Relaxed structures from a DFT study of interstitial O near the interface of Al2O3 on Si(001)

They can include metastable forms and reference structures, such as a clean host or a free molecule. Learned potentials proposed many of the starting structures, and made any amorphous part.

A periodic cell (Al54H4O94Si104), relaxed in r2SCAN:
256
Lattice="10.8885 0 0 0 10.8885 0 0.0498 0.3116 31.9149" pbc="T T T"
O 1.442 4.246 0.049
O 3.995 7.042 0.122
Si 0.264 5.338 0.53
Si 5.761 10.215 0.546
Si 10.609 0.518 0.585
O 7.383 1.57 0.568
Si 5.08 5.885 0.562
Si 2.521 3.175 0.723
Si 2.967 8.182 0.719
Si 7.625 8.729 0.665
O 8.483 3.838 0.798
Si 1.319 6.98 1.819
Si 9.388 9.773 1.825
Si 6.543 1.112 1.897
Si 1.33 1.559 1.949
Si 9.574 4.36 1.936
Si 6.752 6.948 1.894
Si 4.045 4.335 2.01
Si 4.131 9.56 2.076
Si 10.835 8.373 3.136
Si 2.737 0.159 3.241
Si 5.437 2.83 3.172
Si 10.79 2.859 3.307
Si 2.637 5.666 3.32
Si 8.17 5.654 3.271
Si 8.102 0.138 3.364
Si 5.472 8.24 3.414
Si 4.071 1.538 4.613
Si 6.803 4.207 4.561
Si 1.296 4.251 4.636
Si 9.514 7.034 4.611
Si 1.333 9.682 4.562
Si 9.478 1.503 4.685
Si 4.034 6.941 4.707
Si 6.806 9.635 4.735
Si 10.881 0.136 5.973
Si 5.415 0.163 6.002
Si 2.689 2.882 5.974
Si 8.131 2.891 6.003
Si 5.432 5.546 5.969
Si 10.854 5.635 5.982
Si 2.677 8.341 5.99
Si 8.179 8.311 6.062
Si 1.344 1.502 7.341
Si 4.068 4.219 7.338
Si 9.504 4.256 7.347
Si 6.786 1.519 7.369
Si 6.787 6.916 7.353
Si 1.345 6.969 7.36
Si 4.048 9.683 7.354
Si 9.547 9.689 7.375
Si 2.696 0.145 8.717
Si 8.177 0.158 8.716
Si 5.419 2.882 8.712
Si 10.867 2.871 8.696
Si 2.728 5.595 8.695
Si 8.155 5.59 8.729
Si 5.427 8.306 8.696
Si 10.89 8.33 8.727
Si 4.07 1.506 10.048
Si 1.355 4.231 10.042
Si 9.523 1.514 10.103
Si 6.799 4.225 10.079
Si 4.089 6.938 10.081
Si 9.519 6.981 10.064
Si 1.348 9.676 10.106
Si 6.816 9.665 10.051
Si 5.476 0.176 11.377
Si 2.701 2.848 11.394
Si 10.889 5.616 11.382
Si 2.718 8.293 11.432
Si 8.168 8.32 11.45
Si 10.874 0.142 11.486
Si 8.133 2.859 11.455
Si 5.495 5.611 11.453
Si 4.124 4.171 12.7
Si 9.501 4.29 12.722
Si 4.144 9.681 12.684
Si 1.368 1.516 12.819
Si 6.794 1.477 12.847
Si 1.343 6.931 12.794
Si 6.868 6.962 12.867
Si 9.484 9.677 12.863
Si 2.79 5.516 14.013
Si 10.813 2.941 14.065
Si 5.496 8.42 14.111
Si 2.82 10.985 14.072
Si 5.415 2.858 14.173
Si 8.239 5.569 14.243
Si 10.845 8.274 14.183
Si 8.119 0.142 14.287
Si 4.119 6.967 15.264
Si 1.418 4.186 15.371
Si 1.405 9.671 15.388
Si 9.475 1.653 15.526
Si 6.792 4.189 15.546
Si 4.08 1.459 15.565
Si 9.574 6.93 15.701
Si 6.742 9.671 15.728
Si 0.433 0.605 16.435
Si 2.145 2.276 16.573
Si 2.653 8.136 16.627
Si 5.654 5.9 16.654
Si 0.505 5.799 16.771
Si 7.938 2.728 17.039
Si 7.952 8.087 17.038
Si 5.581 0.422 17.102
O 1.555 7.016 17.186
O 6.829 6.888 17.307
O 6.957 1.377 17.512
H 4.847 5.371 17.77
O 3.605 8.716 17.786
H 0.12 0.322 17.864
O 2.221 2.351 18.235
O 0.442 5.023 18.214
O 8.51 8.746 18.399
O 8.282 3.352 18.465
O 5.197 0.364 18.741
Al 1.104 3.624 19.247
Al 1.643 0.852 19.285
O 1.541 10.028 19.262
Al 7.041 0.886 19.404
Al 3.766 8.275 19.446
O 8.805 0.614 19.593
O 2.554 4.674 19.562
O 5.467 7.633 19.578
O 0.373 2.053 19.682
Al 1.207 6.049 19.735
O 5.482 4.697 19.813
O 7.965 5.627 19.841
Al 8.674 9.641 19.928
Al 6.303 6.174 19.994
O 2.289 7.475 19.998
Al 7.641 3.788 20.136
O 10.732 7.207 20.074
O 6.604 2.292 20.315
Al 0.896 8.783 20.338
O 6.932 10.17 20.325
Al 4.464 0.199 20.428
O 2.923 1.047 20.509
Al 9.854 1.608 20.619
Al 3.956 4.427 20.551
O 0.35 4.678 20.584
Al 9.162 6.643 20.684
O 4.313 9.391 20.714
O 10.212 9.637 20.785
Al 6.06 8.703 20.975
O 9.099 3.144 21.143
O 8.126 8.118 21.077
O 4.179 3.039 21.614
O 6.151 6.637 21.753
O 5.254 0.731 21.935
O 10.643 0.938 22.036
O 6.967 4.064 22.043
O 3.457 5.498 21.98
Al 2.866 1.905 22.057
Al 5.89 2.5 22.061
Al 10.481 4.452 22.139
O 1.425 9.218 22.09
O 9.13 5.702 22.214
O 1.582 3.111 22.385
Al 10.691 10.043 22.5
Al 4.702 6.469 22.727
O 6.27 9.138 22.737
O 7.414 1.671 22.892
Al 8.258 8.45 22.877
Al 6.718 10.932 22.902
Al 8.37 3.124 22.953
Al 2.229 4.648 22.964
O 0.773 5.61 23.049
Al 7.274 5.583 23.079
O 4.038 7.966 23.245
O 10.05 8.313 23.157
O 8.403 10.22 23.247
O 2.218 0.876 23.314
O 10.116 3.179 23.427
Al 2.488 8.779 23.38
Al 0.476 1.819 23.492
Al 0.08 7.011 23.926
O 7.711 7.15 23.943
O 5.348 2.734 23.957
O 5.544 5.578 23.96
O 10.807 10.817 24.237
O 8.008 4.36 24.292
Al 5.041 9.174 24.268
O 3.057 4.146 24.421
O 1.532 7.849 24.548
O 5.792 10.826 24.497
Al 4.821 4.214 24.695
O 3.261 9.752 24.713
Al 9.195 10.467 24.83
Al 2.194 0.443 25.066
Al 5.128 1.421 25.076
O 1.091 2.069 25.275
O 10.312 6.193 25.336
Al 8.938 5.087 25.564
Al 7.462 7.679 25.632
O 5.776 8.287 25.633
O 3.495 1.572 25.66
O 8.628 9.029 25.696
Al 2.384 3.153 25.83
O 8.589 0.577 26.181
Al 2.088 8.454 26.166
O 7.781 6.102 26.436
O 1.51 10.23 26.422
O 4.593 4.358 26.474
O 5.921 2.004 26.556
O 1.934 4.911 26.566
O 3.548 7.44 26.741
O 9.978 4.251 26.751
Al 0.362 5.772 26.881
Al 3.491 5.71 27.052
O 0.874 7.546 27.144
Al 7.401 1.361 27.168
Al 5.259 8.12 27.41
Al 8.288 9.766 27.356
O 2.827 2.889 27.696
Al 4.808 2.881 27.678
O 7.301 8.305 27.672
Al 0.489 10.86 27.728
Al 9.764 2.986 27.897
O 10.003 9.74 27.938
O 8.052 2.684 28.068
Al 7.675 6.602 28.163
O 10.703 1.535 28.272
O 5.726 6.553 28.279
O 4.735 9.448 28.34
O 7.118 10.907 28.256
Al 10.71 8.145 28.444
O 9.497 6.907 28.496
O 0.605 5.294 28.659
O 4.51 1.373 28.784
Al 1.98 4.224 28.799
O 3.416 5.269 28.828
Al 2.781 1.555 28.93
O 1.867 10.957 28.931
O 5.709 3.775 28.953
Al 5.492 10.75 29.139
O 8.027 5.243 29.294
Al 5.093 5.391 29.43
Al 7.416 3.616 29.484
O 10.003 3.556 29.567
Al 9.896 5.443 29.581
O 1.727 2.73 29.843
O 0.62 8.592 29.854
Al 0.058 2.103 30.094
Al 1.441 9.953 30.371
O 5.588 10.833 30.883
O 0.426 0.443 30.993
O 5.552 5.515 31.075
O 10.329 6.012 31.155
H 8.066 8.656 31.188
O 2.628 9.585 31.514
H 3.394 2.828 31.584
O 9.842 2.108 31.652
Si 8.301 2.939 31.666

A periodic cell (Al54H4O94Si104), relaxed in r2SCAN:
256
Lattice="10.8885 0 0 0 10.8885 0 0.0498 0.3116 31.9149" pbc="T T T"
O 1.517 4.289 0.013
O 4.078 7.108 0.109
Si 8.171 2.359 0.288
Si 0.336 5.374 0.514
Si 5.126 5.91 0.529
Si 5.979 10.389 0.487
Si 7.74 8.759 0.637
Si 10.682 0.433 0.668
Si 2.589 3.201 0.68
Si 3.081 8.275 0.704
O 8.571 3.834 0.803
Si 6.834 1.292 1.83
Si 1.437 7.018 1.802
Si 6.823 6.973 1.847
Si 1.421 1.572 1.927
Si 9.661 4.385 1.94
Si 9.498 9.695 1.88
Si 4.119 4.347 1.985
Si 4.309 9.684 2.009
Si 5.543 2.857 3.14
Si 2.845 0.189 3.218
Si 8.244 5.692 3.249
Si 0.058 8.341 3.173
Si 8.214 0.145 3.334
Si 10.879 2.873 3.292
Si 2.722 5.677 3.305
Si 5.549 8.277 3.368
Si 6.883 4.241 4.541
Si 1.433 9.707 4.548
Si 4.166 1.569 4.587
Si 1.372 4.272 4.624
Si 9.59 7.036 4.622
Si 9.566 1.518 4.671
Si 4.116 6.973 4.675
Si 6.882 9.665 4.701
Si 5.505 5.576 5.946
Si 0.077 0.151 5.959
Si 5.491 0.183 5.982
Si 2.771 2.905 5.951
Si 8.204 2.908 5.979
Si 0.034 5.637 5.984
Si 8.251 8.341 6.042
Si 2.758 8.358 5.976
Si 1.421 1.525 7.324
Si 4.137 4.248 7.319
Si 9.568 4.264 7.342
Si 6.856 6.944 7.335
Si 1.413 6.989 7.345
Si 4.121 9.705 7.34
Si 6.855 1.54 7.35
Si 9.619 9.711 7.359
Si 2.76 0.161 8.703
Si 8.241 0.177 8.7
Si 0.043 2.881 8.685
Si 5.48 2.902 8.693
Si 2.789 5.613 8.682
Si 8.214 5.608 8.713
Si 0.063 8.345 8.713
Si 5.49 8.324 8.684
Si 4.126 1.527 10.034
Si 1.412 4.249 10.029
Si 6.874 9.684 10.037
Si 9.579 1.53 10.092
Si 6.852 4.245 10.065
Si 4.144 6.959 10.068
Si 9.574 6.998 10.051
Si 1.403 9.694 10.092
Si 5.526 0.191 11.363
Si 2.75 2.862 11.385
Si 8.18 2.875 11.442
Si 0.049 5.627 11.369
Si 5.54 5.625 11.441
Si 2.767 8.309 11.421
Si 8.216 8.334 11.438
Si 0.033 0.154 11.474
Si 4.167 4.188 12.693
Si 9.544 4.305 12.71
Si 4.188 9.7 12.674
Si 1.408 1.532 12.808
Si 6.834 1.494 12.837
Si 1.385 6.945 12.782
Si 6.908 6.976 12.854
Si 9.525 9.692 12.852
Si 2.823 5.527 14.007
Si 10.843 2.95 14.058
Si 5.53 8.429 14.102
Si 2.856 11 14.061
Si 5.45 2.869 14.168
Si 8.273 5.579 14.232
Si 10.878 8.283 14.168
Si 8.151 0.154 14.277
Si 4.149 6.98 15.259
Si 1.444 4.198 15.363
Si 1.437 9.681 15.369
Si 9.497 1.665 15.522
Si 6.827 4.2 15.54
Si 4.099 1.479 15.562
Si 9.598 6.948 15.687
Si 6.766 9.686 15.719
Si 0.458 0.611 16.413
Si 2.157 2.289 16.572
Si 5.682 5.908 16.645
Si 2.67 8.143 16.618
Si 0.517 5.808 16.756
Si 7.95 2.728 17.047
Si 7.97 8.101 17.029
Si 5.586 0.43 17.096
O 1.571 7.02 17.163
O 6.848 6.906 17.291
O 6.959 1.383 17.512
H 0.146 0.323 17.842
H 4.884 5.368 17.763
O 3.597 8.721 17.796
O 2.188 2.353 18.236
O 0.427 5.034 18.198
O 8.516 8.749 18.398
O 8.287 3.344 18.478
O 5.185 0.368 18.733
Al 1.054 3.621 19.246
Al 1.606 0.844 19.279
O 1.497 10.02 19.27
Al 7.017 0.878 19.409
Al 3.736 8.258 19.452
O 8.778 0.603 19.601
O 2.497 4.664 19.587
O 5.437 7.61 19.592
O 0.338 2.044 19.684
Al 1.16 6.043 19.744
O 5.422 4.689 19.817
O 7.922 5.608 19.856
Al 8.645 9.63 19.935
Al 6.26 6.149 20.027
O 2.251 7.466 19.994
Al 7.627 3.771 20.147
O 10.691 7.203 20.086
O 6.578 2.287 20.315
Al 0.86 8.773 20.348
O 6.904 10.156 20.316
Al 4.431 11.082 20.42
O 2.885 1.036 20.505
Al 9.825 1.593 20.63
Al 3.906 4.418 20.562
O 0.268 4.677 20.565
Al 9.123 6.625 20.7
O 4.283 9.386 20.704
O 10.175 9.623 20.8
Al 6.028 8.699 20.972
O 8.081 8.101 21.085
O 9.068 3.126 21.162
O 4.132 3.024 21.615
O 6.107 6.609 21.78
O 5.228 0.717 21.923
Al 2.805 1.905 22.049
O 3.408 5.488 21.99
O 10.601 0.921 22.05
Al 5.847 2.485 22.062
O 6.926 4.045 22.052
Al 10.432 4.428 22.136
O 1.383 9.196 22.107
O 9.08 5.683 22.23
O 1.513 3.114 22.351
Al 10.649 10.02 22.512
Al 4.653 6.453 22.746
O 6.222 9.122 22.739
O 7.367 1.656 22.906
Al 8.202 8.428 22.892
Al 6.673 10.917 22.914
Al 8.324 3.107 22.972
Al 2.168 4.639 22.957
O 0.717 5.6 23.045
Al 7.22 5.561 23.097
O 9.995 8.29 23.172
O 2.17 0.901 23.328
O 3.982 7.946 23.265
O 8.356 10.2 23.257
O 10.069 3.167 23.444
Al 2.428 8.754 23.411
Al 0.427 1.81 23.501
Al 10.901 6.981 23.944
O 5.276 2.707 23.954
O 5.482 5.549 23.978
O 7.652 7.13 23.964
O 10.777 10.781 24.244
O 7.947 4.334 24.309
Al 4.981 9.161 24.277
O 2.979 4.103 24.403
O 5.735 10.81 24.5
O 1.463 7.828 24.579
Al 4.737 4.183 24.69
O 3.204 9.762 24.702
Al 9.159 10.437 24.835
Al 2.124 0.426 25.079
Al 5.046 1.397 25.074
O 1.02 2.047 25.291
O 10.242 6.157 25.351
Al 8.87 5.05 25.589
O 5.711 8.268 25.646
O 3.424 1.564 25.703
Al 7.402 7.655 25.659
O 8.572 9.008 25.707
Al 2.297 3.155 25.844
O 8.569 0.566 26.168
Al 1.984 8.411 26.211
O 1.433 10.194 26.436
O 5.85 1.981 26.544
O 4.466 4.321 26.464
O 1.844 4.91 26.52
O 7.723 6.072 26.464
O 9.907 4.218 26.784
O 3.462 7.421 26.761
Al 0.279 5.718 26.903
Al 7.351 1.348 27.119
Al 3.378 5.684 27.056
O 0.782 7.494 27.195
Al 5.183 8.098 27.416
Al 8.231 9.737 27.364
Al 4.694 2.835 27.644
O 2.705 2.885 27.738
O 7.251 8.272 27.682
Al 0.407 10.831 27.743
O 7.973 2.687 28.013
Al 9.694 2.965 27.954
O 9.935 9.697 27.977
Al 7.607 6.568 28.194
O 7.058 10.893 28.205
O 10.614 1.496 28.32
O 5.652 6.536 28.277
O 4.682 9.428 28.355
Al 10.633 8.101 28.509
O 9.414 6.866 28.582
O 0.502 5.193 28.678
O 4.417 1.344 28.769
O 3.305 5.269 28.844
O 5.576 3.773 28.887
Al 1.9 4.18 28.903
O 1.793 10.923 28.929
Al 2.689 1.528 28.95
Al 5.454 10.749 29.11
O 7.938 5.18 29.324
Al 7.259 3.572 29.399
Al 4.995 5.378 29.413
Al 9.802 5.375 29.645
O 9.875 3.478 29.664
O 1.629 2.671 29.909
O 0.581 8.556 29.897
Al 10.831 2.041 30.159
Al 1.413 9.925 30.375
O 7.395 2.68 30.847
O 5.67 10.852 30.837
O 0.392 0.407 31.026
O 5.514 5.511 31.038
O 10.345 6.004 31.167
H 8.214 8.69 31.17
H 3.459 2.885 31.52
O 2.656 9.625 31.483
O 9.746 1.948 31.854

A periodic cell (Al54H4O94Si104), relaxed in HSE06:
256
Lattice="10.8885 0 0 0 10.8885 0 0.0498 0.3116 31.9149" pbc="T T T"
O 1.492 4.275 0.075
O 4.063 7.105 0.142
Si 8.173 2.358 0.304
Si 0.319 5.369 0.54
Si 5.118 5.912 0.541
Si 5.972 10.384 0.507
Si 10.679 0.45 0.678
Si 2.571 3.195 0.72
Si 3.065 8.268 0.729
Si 7.732 8.764 0.675
O 8.565 3.819 0.85
Si 6.83 1.287 1.842
Si 1.426 7.011 1.827
Si 6.808 6.976 1.87
Si 9.497 9.706 1.899
Si 1.407 1.574 1.966
Si 4.119 4.345 1.999
Si 9.65 4.389 1.974
Si 4.298 9.684 2.023
Si 2.84 0.189 3.239
Si 5.542 2.855 3.153
Si 0.053 8.346 3.19
Si 8.212 0.151 3.35
Si 10.874 2.881 3.325
Si 2.722 5.675 3.321
Si 8.231 5.699 3.272
Si 5.54 8.282 3.385
Si 4.165 1.572 4.601
Si 6.877 4.24 4.558
Si 1.374 4.275 4.645
Si 9.585 7.042 4.637
Si 1.43 9.706 4.565
Si 9.559 1.523 4.692
Si 4.111 6.975 4.691
Si 6.88 9.668 4.713
Si 0.076 0.155 5.971
Si 5.491 0.187 5.993
Si 2.773 2.908 5.966
Si 8.2 2.914 5.997
Si 0.034 5.644 5.996
Si 5.502 5.579 5.958
Si 2.756 8.361 5.992
Si 8.249 8.347 6.055
Si 1.422 1.528 7.333
Si 4.138 4.252 7.331
Si 6.856 6.947 7.343
Si 4.122 9.708 7.349
Si 6.853 1.543 7.363
Si 9.569 4.269 7.351
Si 1.412 6.992 7.357
Si 9.619 9.715 7.369
Si 2.762 0.165 8.71
Si 8.243 0.182 8.707
Si 0.046 2.886 8.691
Si 5.481 2.906 8.702
Si 2.791 5.617 8.69
Si 8.217 5.613 8.72
Si 5.493 8.329 8.69
Si 0.064 8.351 8.721
Si 4.128 1.531 10.039
Si 1.417 4.252 10.033
Si 6.879 9.688 10.04
Si 9.584 1.535 10.097
Si 6.855 4.25 10.069
Si 4.148 6.964 10.072
Si 9.577 7.003 10.055
Si 1.407 9.699 10.097
Si 5.532 0.196 11.362
Si 2.754 2.867 11.388
Si 8.185 2.881 11.441
Si 0.056 5.633 11.367
Si 5.546 5.631 11.442
Si 2.772 8.315 11.422
Si 8.221 8.339 11.439
Si 0.04 0.16 11.476
Si 4.173 4.194 12.691
Si 9.551 4.311 12.705
Si 4.196 9.705 12.671
Si 1.414 1.536 12.812
Si 6.84 1.501 12.833
Si 1.393 6.949 12.779
Si 9.533 9.698 12.848
Si 6.915 6.981 12.854
Si 2.831 5.533 14.004
Si 10.848 2.956 14.053
Si 5.537 8.435 14.098
Si 2.869 11.008 14.057
Si 5.459 2.879 14.162
Si 8.286 5.586 14.223
Si 10.887 8.289 14.16
Si 8.159 0.161 14.266
Si 4.163 6.98 15.257
Si 1.448 4.203 15.354
Si 1.454 9.681 15.355
Si 9.505 1.668 15.512
Si 6.845 4.206 15.529
Si 4.111 1.49 15.554
Si 9.608 6.955 15.678
Si 6.779 9.696 15.706
Si 0.476 0.616 16.388
Si 2.162 2.296 16.556
Si 5.706 5.914 16.638
Si 2.681 8.141 16.609
Si 0.525 5.813 16.75
Si 7.962 2.731 17.037
Si 7.984 8.113 17.016
Si 5.605 0.442 17.08
O 1.575 7.026 17.136
O 6.86 6.925 17.27
O 6.976 1.386 17.497
H 0.167 0.327 17.817
H 4.93 5.361 17.764
O 3.594 8.711 17.797
O 2.171 2.359 18.218
O 0.444 5.046 18.196
O 8.527 8.761 18.383
O 8.292 3.343 18.468
O 5.205 0.378 18.714
Al 1.055 3.622 19.244
Al 1.607 0.848 19.273
O 1.479 10.028 19.281
Al 7.029 0.883 19.398
Al 3.728 8.254 19.452
O 8.785 0.6 19.601
O 2.489 4.66 19.608
O 5.425 7.595 19.621
O 0.344 2.044 19.687
Al 1.153 6.039 19.749
O 5.402 4.693 19.822
O 7.914 5.599 19.86
Al 8.646 9.626 19.927
O 2.24 7.467 19.991
Al 7.639 3.763 20.14
Al 6.254 6.137 20.056
O 10.685 7.197 20.092
O 6.583 2.289 20.304
Al 0.852 8.772 20.35
O 6.909 10.157 20.299
Al 4.446 0.208 20.396
O 2.9 1.047 20.485
Al 9.832 1.587 20.628
Al 3.899 4.415 20.579
O 0.259 4.67 20.56
Al 9.116 6.619 20.7
O 4.286 9.402 20.677
O 10.165 9.613 20.807
Al 6.023 8.718 20.956
O 8.071 8.094 21.077
O 9.068 3.117 21.156
O 4.135 3.018 21.623
O 6.117 6.582 21.802
O 5.236 0.717 21.907
O 10.601 0.911 22.048
Al 2.81 1.894 22.042
O 3.409 5.481 22.009
Al 5.854 2.481 22.056
O 6.931 4.035 22.052
Al 10.43 4.426 22.133
O 1.373 9.181 22.111
O 9.08 5.678 22.227
O 1.524 3.104 22.358
Al 10.644 10.012 22.515
O 6.215 9.12 22.725
Al 4.659 6.445 22.758
O 7.365 1.652 22.903
Al 8.195 8.42 22.885
Al 6.668 10.914 22.907
Al 8.326 3.102 22.963
Al 2.167 4.629 22.965
O 0.716 5.592 23.042
Al 7.22 5.554 23.098
O 9.987 8.283 23.176
O 2.166 0.884 23.313
O 3.982 7.943 23.259
O 8.345 10.191 23.256
O 10.072 3.158 23.428
Al 2.423 8.742 23.409
Al 0.433 1.803 23.489
Al 10.899 6.973 23.94
O 5.278 2.703 23.956
O 5.482 5.54 23.991
O 7.649 7.126 23.962
O 10.767 10.775 24.242
O 7.96 4.331 24.303
Al 4.975 9.156 24.272
O 2.973 4.113 24.422
O 5.721 10.804 24.484
O 1.462 7.816 24.576
Al 4.736 4.174 24.693
O 3.194 9.746 24.7
Al 9.152 10.424 24.831
Al 2.119 0.415 25.067
Al 5.049 1.392 25.07
O 1.029 2.037 25.277
O 10.259 6.139 25.35
Al 8.878 5.046 25.585
O 5.709 8.27 25.643
O 3.424 1.549 25.678
Al 7.399 7.651 25.656
O 8.573 8.996 25.702
Al 2.315 3.127 25.84
O 8.546 0.539 26.169
Al 1.985 8.405 26.207
O 1.438 10.189 26.44
O 5.847 1.963 26.548
O 4.479 4.311 26.465
O 7.735 6.072 26.457
O 1.851 4.874 26.579
O 9.904 4.212 26.786
O 3.464 7.412 26.758
Al 0.278 5.712 26.91
Al 7.347 1.333 27.132
Al 3.4 5.677 27.058
O 0.784 7.487 27.192
Al 5.194 8.095 27.418
Al 8.232 9.734 27.352
Al 4.708 2.829 27.655
O 2.737 2.857 27.721
O 7.252 8.265 27.668
Al 0.415 10.825 27.752
O 7.975 2.671 28.02
Al 9.693 2.963 27.96
O 9.937 9.696 27.959
Al 7.616 6.563 28.186
O 7.062 10.88 28.215
O 10.62 1.496 28.318
O 5.66 6.529 28.271
O 4.698 9.416 28.369
Al 10.632 8.104 28.499
O 9.416 6.87 28.589
O 0.496 5.196 28.68
O 4.429 1.337 28.787
Al 1.904 4.18 28.824
O 3.32 5.257 28.835
O 5.59 3.771 28.894
O 1.798 10.931 28.94
Al 2.703 1.53 28.955
Al 5.462 10.737 29.127
O 7.948 5.177 29.314
Al 7.274 3.57 29.406
Al 5.004 5.376 29.415
O 9.875 3.474 29.664
Al 9.809 5.377 29.651
O 1.639 2.694 29.875
O 0.571 8.588 29.878
Al 10.851 2.052 30.154
Al 1.411 9.936 30.386
O 7.4 2.701 30.865
O 5.677 10.841 30.854
O 0.409 0.433 31.042
O 5.504 5.532 31.042
O 10.346 5.991 31.179
H 8.212 8.691 31.213
O 2.629 9.608 31.508
H 3.413 2.865 31.551
O 9.746 1.954 31.863
